compound & case & functional & remark & electron barrier (interface that the polarization points away from) [eV] & electron barrier (interface that the polarization points toward) [eV] & hole barrier (interface that the polarization points away from) [eV] & hole barrier (interface that the polarization points toward) [eV] \\
\hline
short-circuited TaC(111)/wz-Al$_{0.67}$Sc$_{0.33}$N(0001)/TaC(111) heterostructure with each electrode terminated by its C plane & 8-cation-plane alloy slab with ordered zigzag chains of the minor cation, TaC in the NaCl structure epitaxially strained to the slab, atomically abrupt contacts, no domain walls & HSE06 band edges on the r2SCAN+rVV10 line-up & this method missed its lab check & 2.12 & 2.54 & 2.16 & 1.74 \\